Simulation summary

compound  system  theory  remark  result
MoO(NH2)Cl2* decomposition to MoO(NH2)Cl* + Cl* over Mo/N-terminated β-Mo2N(001)  -  r²SCAN+rVV10//rev-vdW-DF2  this method puts whole depositions too far uphill  ΔE_r (each adsorbed species calculated separately) 0.22 eV
the reaction NH2* + O* → NH* + OH* on Mo(111)  -  r²SCAN+rVV10//rev-vdW-DF2  not checked against measurements  ΔE_r (each adsorbed species calculated separately) 0.36 eV
amorphous AlN  reaction Al-N + HF → Al-F + H-N of one molecule with one Al-N bond, lowest found in a search over such bonds  r²SCAN+rVV10  this method missed its lab check on reaction energies; a learned potential made the glass; the search is unsure in glasses with a metal; the attacked bond doesn't fully break  Δ_rE relative to the infinitely separated molecule and glass, negative if exoergic -2.73 eV
surface reaction CH3CC_ads → CH2CC_ads + H_ads on single-crystal Cu(111)  -  RPBE//rev-vdW-DF2  not checked against measurements  ΔE_r (each adsorbed species calculated separately) 0.97 eV
bare Ru(0001)  reaction C5H14NSi* + H2 → SiMe3(NMe2) + H* at a full inhibitor layer of (dimethylamino)trimethylsilane (bound by SiMe3(NMe2) → SiC5H14N* + ½ H2; 1.9 per nm²), 1.57 nm² cell  RPBE//r²SCAN+rVV10  r2SCAN+rVV10 missed its lab check on layers' densities and losses  E(adsorbed products) − E(separated reactants) -0.50 eV; ΔE_rxn (separated reactants → separated products) -1.48 eV; product desorption energy -0.98 eV
elementary step CNC(CH3)(O)NC* + * → CNC(CH3)NC* + O* on Ni(111)  -  optB88-vdW//rev-vdW-DF2  not checked against measurements  ΔE_r (each adsorbed species calculated separately) -1.38 eV
low-cristobalite SiO2(101) with 4.9 single silanol groups per square nanometre  reaction O-AlMe2* → O-Al(CH2)* + CH4 (hydrogen transfer between ligands; following O-H* + AlMe3 → O-AlMe2* + CH4; the grafted Al is bonded to one O and one OH of the surface), lateral cell area of 1.63 nm²  rev-vdW-DF2//r²SCAN+rVV10  not checked against measurements; other bonds change too  net reaction energy to the desorbed, separated products -0.87 eV; reaction energy to the adsorbed products, before desorption -0.99 eV; E_des of the gaseous product 0.12 eV
dissociation of adsorbed SiCl4 into adsorbed SiCl3 and Cl on the Co/Si-terminated CoSi2(110) surface  -  RPBE//rev-vdW-DF2  not checked against measurements  ΔE_r (each adsorbed species calculated separately) -0.53 eV
hydroxylated monoclinic HfO2(-111) with 2.3 terminal and 2.3 bridging OH/nm²  reaction O-Hf(NEtMe)3* + OH → O-Hf(NEtMe)2(OH)* + NEtMe (ligand's substitution by a radical; following O-H* + Hf(NEtMe)4 → O-Hf(NEtMe)3* + HNEtMe; the grafted Hf is bonded to two O of the surface), lateral cell area of 1.31 nm²  ωB97M-V//r²SCAN+rVV10  not checked against measurements  ΔE_rxn from the separated reactants to the separated products -1.77 eV; reaction energy ΔE, separated reactants → separated products, at the most favorable site found -1.90 eV
amorphous Si3N4 with 4.3 NH2 and 4.3 NH per nm²  reaction [C4H11N]* + HfCl4 → [C4H11N]·HfCl4* at a full inhibitor layer of butylamine (bound by BuNH2 → C4H11N*; 1.7 per nm²), 1.16 nm² cell  HSE06-D3(BJ)//r²SCAN+rVV10  not checked against measurements; its edge-sharing tetrahedra may be unusually reactive; one patch of a glass that a learned potential made; the reference layer relaxed to a lower form; the slab has a lower form  E(adsorbed products) − E(separated reactants) -1.66 eV
surface reaction CH3C(O)2CHC(CH3)O_ads → CH3C(O)2CHC(CH2)O_ads + H_ads on single-crystal Rh(211)  -  r²SCAN+rVV10//rev-vdW-DF2  not checked against measurements; the slab's lower magnetic state isn't used  ΔE_r (each adsorbed species calculated separately) -0.58 eV
phosphosilicate glass with one P to eight Si (modelled as Si32P4O74)  reaction P-O + HCl → P-Cl + H-O of one molecule with one P-O bond, at one 1.57 Å bond picked as typical, with the attacked P bonded to 4 O, and the leaving O to 1 P and 1 Si at an angle of 134° to the bond  rev-vdW-DF2 on r²SCAN+rVV10 geometries  the same calculation in r2SCAN+rVV10 missed its lab check on reaction energies; the glass is a bond-switching model  Δ_rE relative to the infinitely separated molecule and glass, negative if exoergic 0.54 eV
loss of one O atom from adsorbed MoO2I2 to the surface, forming MoOI2* and O*, on Si-terminated MoSi2(112) in the tetragonal phase  -  r²SCAN+rVV10//rev-vdW-DF2  this method puts whole depositions too far uphill; the surface itself rearranges  ΔE_r (each adsorbed species calculated separately) -0.74 eV
dissociation of adsorbed CH3CH2CHC into adsorbed CH3CHCHC and H on the Al/Ni-terminated NiAl(110) surface  -  optB88-vdW//rev-vdW-DF2  not checked against measurements  ΔE_r (each adsorbed species calculated separately) 0.44 eV
reaction Al(C2H5)2(hfac)* → Al(C2H5)2* + hfac* on Al-terminated θ-CuAl2(001)  hfac: hexafluoroacetylacetonate  r²SCAN+rVV10//rev-vdW-DF2  this method puts whole depositions too far uphill; the surface itself rearranges  ΔE_r (each adsorbed species calculated separately) 0.24 eV
In2O3 with an amorphous structure  reaction In-O + HF → In-F + H-O of one molecule with one In-O bond, avg. over 3 typical bond sites  PBE0-D3(BJ) on r²SCAN+rVV10 geometries  the same calculation in r2SCAN+rVV10 missed its lab check on reaction energies; a learned potential made the glass; the search is unsure in glasses with a metal; at some sites the attacked bond doesn't fully break  Δ_rE relative to the infinitely separated molecule and glass, negative if exoergic -0.04 eV
amorphous InGaZnO4 with 6.9 OH per nm²  reaction HfCl4 → HfCl3* + Cl* at a full inhibitor layer of aniline (bound by aniline + OH* → C6H6N* + H2O; 4.3 per nm²), 1.16 nm² cell  optB88-vdW//r²SCAN+rVV10  not checked against measurements; one patch of a glass that a learned potential made; the slab has a lower form  E(adsorbed products) − E(separated reactants) 0.18 eV
conversion of surface-bound cyclo[CCHCH(O)CHCH] to cyclo[CCCH(O)CHCH] by O adatoms, with OH* as co-product, on Ir(211)  -  rev-vdW-DF2  not checked against measurements  ΔE_r (each adsorbed species calculated separately) 0.01 eV
a-SiOCN containing 11 at.% H (Si40O40N18C10H14 cell)  reaction Si-C + NH3 → Si-NH2 + H-C of one molecule with one Si-C bond, single representative site, bond length 1.88 Å, nearest neighbors 2 O, 1 N and 1 C for the attacked Si and 2 H and 2 Si for the leaving C, whose other bonds lie at 106°, 106° and 129° to the breaking bond  PBE0-D3(BJ) on r²SCAN+rVV10 geometries  the same calculation in r2SCAN+rVV10 missed its lab check on reaction energies; the glass is a bond-switching model  Δ_rE relative to the infinitely separated molecule and glass, negative if exoergic 0.80 eV
AlBrI2(a) → AlBrI(a) + I(a) on the Al-terminated (110) face of Al3Ta  -  RPBE//rev-vdW-DF2  this method puts whole depositions too far uphill  ΔE_r (each adsorbed species calculated separately) 0.16 eV
CH2NC* dissociation into CH2* and CN* on the Al/Ir-terminated IrAl(110) surface  -  RPBE//rev-vdW-DF2  not checked against measurements  ΔE_r (each adsorbed species calculated separately) 0.06 eV
Ta3N5 with an amorphous structure  reaction Ta-N + HF → Ta-F + H-N of one molecule with one Ta-N bond, single typical site: bond length 2.07 Å, Ta under attack with 5 N neighbors, departing N with 3 Ta neighbors and angles to the bond of 103° and 121°  r²SCAN+rVV10  this method missed its lab check on reaction energies; a learned potential made the glass; other bonds change too; the search is unsure in glasses with a metal; the molecule splits at another bond first; the attacked bond doesn't fully break  Δ_rE relative to the infinitely separated molecule and glass, negative if exoergic -0.71 eV
CoCl2 (10-14)  ligand transfer Cl* + Zn(C2H5)2 → C2H5* + ZnCl(C2H5), which hands C2H5 to a top Co atom (originally bonded to 5 Cl), A = 1.49 nm² per surface cell  rev-vdW-DF2//r²SCAN+rVV10  not checked against measurements; its electronic state is in doubt  ΔE_rxn (separated reactants → separated products) -0.22 eV; reaction energy before product desorption, relative to the separated reactants -1.21 eV; desorption energy (E_des) of the gas-phase product 1.00 eV
amorphous WO3, OH coverage 4.1 nm⁻² (native WOx model)  reaction AcOH → OAc* + H* (by O-H scission; AcOH = acetic acid), slab cell with a surface area of 1.46 nm²  optB88-vdW//r²SCAN+rVV10  not checked against measurements; one patch of a glass that a learned potential made  E(adsorbed products) − E(separated reactants) -0.88 eV
CHCHCCCH* → CHCCCH* + CH* on Si-terminated IrSi(011) (lattice parameters b < a < c)  -  optB88-vdW//rev-vdW-DF2  not checked against measurements  ΔE_r (each adsorbed species calculated separately) 1.53 eV
elementary step CH3CO* + O* → CH2CO* + OH* on W(110)  -  rev-vdW-DF2  not checked against measurements  ΔE_r (each adsorbed species calculated separately) 1.06 eV
Si44N62H26 model of a-SiN:H with 20% hydrogen content  reaction Si-N + H2O → Si-OH + H-N of one molecule with one Si-N bond, single typical site: bond length 1.76 Å, Si under attack with 4 N neighbors, departing N with 3 Si neighbors and angles to the bond of 120° and 122°  PBE0-D3(BJ) on r²SCAN+rVV10 geometries  the same calculation in r2SCAN+rVV10 missed its lab check on reaction energies; the glass is a bond-switching model; other bonds change too; the attacked bond doesn't fully break  Δ_rE relative to the infinitely separated molecule and glass, negative if exoergic 1.28 eV
CCNH2* dissociation into CNH2* and C* on Co(0001)  -  rev-vdW-DF2  not checked against measurements  ΔE_r (each adsorbed species calculated separately) 0.13 eV
La2Si2O7 with an amorphous structure  reaction La-O + HF → La-F + H-O of one molecule with one La-O bond, avg. over 3 typical bond sites  r²SCAN on r²SCAN+rVV10 geometries  the same calculation in r2SCAN+rVV10 missed its lab check on reaction energies; a learned potential made the glass; the search is unsure in glasses with a metal; many such bonds gave no path  Δ_rE relative to the infinitely separated molecule and glass, negative if exoergic -0.57 eV
H-covered Si(001)-2×1, with its top three layers of Ge  reaction H* + H* → H2(g) (recombinative desorption) with one atom from each of two neighbouring top atoms that aren't dimerised (GeH-H and GeH-H), lateral cell area of 2.36 nm²  r²SCAN+rVV10  not checked against measurements  net reaction energy to the desorbed, separated products -0.06 eV; reaction energy to the adsorbed products, before desorption -0.09 eV; E_des of the gaseous product 0.03 eV
clean (100)-oriented TiN surface  reaction [CH3S]* + MoCl5 → Cl* + [CH3S]MoCl4 at a full inhibitor layer of methanethiol (bound by MeSH → CH3S* + ½ H2; 6.2 per nm²), slab cell with a surface area of 1.78 nm²  optB88-vdW//r²SCAN+rVV10  not checked against measurements; its electronic state is in doubt; other bonds change too  E(adsorbed products) − E(separated reactants) -1.36 eV
H2O(a) → OH(a) + H(a) on the Si-terminated (10-12) face of NbSi2  -  RPBE//rev-vdW-DF2  not checked against measurements  ΔE_r (each adsorbed species calculated separately) -1.04 eV